* zinc oxide, complex formed by substitutional Mg on the Zn site and the Li interstitial, charge +1, Cs symmetry, local vibrational mode: the highest of 5: r²SCAN (remark: may lie within the host's longitudinal optical band) angle of the motion from the c axis (for the defect's Li) 88 degrees
* gallium nitride, complex formed by substitutional Be on the Ga site and substitutional Sc on the Ga site, charge 0, Cs symmetry, local vibrational mode: the 4th highest of 5, in a phonon gap: r²SCAN angle of the motion from the c axis (for the defect's Be) 77 degrees